Within rev-vdW-DF2, As in place of one Ti atom 1.0 Å below the Si-terminated C49-TiSi2(021) surface (axes a < c < b, As relaxes off the site) (remark: the real surface would probably be partly covered by its own adatoms) is found to have a height of As above the clean surface's top atoms of 0.89 Å, a displacement of As from the lattice site of 1.95 Å, a distance from As to the nearest Si of 2.49 Å, a Bader charge of As of -0.36 e and a largest displacement of a host atom of 0.27 Å.